First-principles data

hybrid DFT (HSE06) gives monoclinic MnAs2S4 (space group C2/m, No. 12) a computed bandgap of 1.59 eV.
r2SCAN0 predicts that orthorhombic Ca3CdO4 (space group Cmmm, No. 65) has a computed minimum direct band gap of 5.75 eV, a density of 4.61 g cm⁻³ and a decomposition energy ΔE_d (compound minus competing phases) of 2 meV/atom.
hybrid DFT (HSE06) predicts that tetragonal HoAsO4 (space group I41/amd, No. 141) (remark: 4f moments left out) has a net magnetic moment μ of 0.00 Bohr magnetons per atom.
DFT (r2SCAN) gives Ti4Re3Ni (space group P4/mmm) a net magnetic moment μ of 0.00 Bohr magnetons per atom.
r2SCAN+rVV10 gives Pb2MoO5 (space group C2/m) a shear modulus G of 19 GPa and a modulus of elasticity of 49 GPa.
hybrid DFT (HSE06) predicts that cubic ordered Cd0.75Zn0.25S (space group P-43m, No. 215) has a computed minimum direct band gap of 2.33 eV.
r2SCAN+rVV10 predicts that cubic K3SbSe3(2 1 0) (space group P213, No. 198) has a surface energy per unit area of 0.34 J m⁻².
r2SCAN+rVV10 gives orthorhombic Cd3TeS2 (space group Fdd2, No. 43) a shear modulus G of 15 GPa and a modulus of elasticity of 42 GPa.